Computed values

Compound & Case & Method & Remark & Mean bond distance of the stretching bonds [Å] \\
\hline
α-cristobalite SiO2(101) with 4.9 single silanols per nm² & band of the O-H stretch of weakly hydrogen-bonded OH bonded to Si (one mode per cell) at the reacting site before the step La-O-H* + Hf(NMe2)4 → La-O-Hf(NMe2)3* + HNMe2 (earlier: LaCp3 binds at O-H and loses Cp as CpH, then H2O replaces the grafted group's Cp with OH, releasing CpH (twice)), 1.6 nm² cell & rev-vdW-DF2 & other bonds also changed, which the equation doesn't show & 0.976 \\
hydroxylated m-HfO2(-111) with 2.3 terminal and 2.3 bridging OH groups per nm² & band of the Mo-Cl stretch of Cl bonded to Mo (mixed with the Hf-O stretch of O bonded to Hf and Mo; Hf-O stretch of OH bonded to two Hf; 2 modes per cell) at the reacting site after the step O-H* + MoO2Cl2 → O-MoO2Cl* + HCl, 1.3 nm² surface cell & rev-vdW-DF2 & the product may have lower forms & 2.274 \\